tetragonal SnO2 (stannic oxide) (space group P42/mnm) (rutile-type, tension parallel to [110] (other stress components fully relaxed)) was studied in r²SCAN, where its length of the most stretched Sn–O bond at 0% tensile strain equals 2.060 Å, its length of the most stretched Sn–O bond at 1% tensile strain equals 2.080 Å, its length of the most stretched Sn–O bond at 2.5% tensile strain equals 2.112 Å, its length of the most stretched Sn–O bond at 5% tensile strain equals 2.170 Å and its length of the most stretched Sn–O bond at 7.5% tensile strain equals 2.233 Å.